First-principles data

metal-insulator-metal stack (amorphous Al2O3, Mo(110) electrodes, O excess of 6.2 atoms/nm²), Mo atom (bonded to 1 O at 2.07 Å and 8 Mo at 2.58 to 3.23 Å; 2.5 Å from the defect's centre; in the electrode's outer plane) at an O vacancy (1.2 Å outside the electrode's outer plane) in a stack
functional: r2SCAN ΔSCF
remark: atoms' shifts narrowly missed their lab check; one small model of the interface; the stack has a lower, rebuilt form
core-level Mo 3d binding-energy shift (relative to the same atom without the defect): -0.29 eV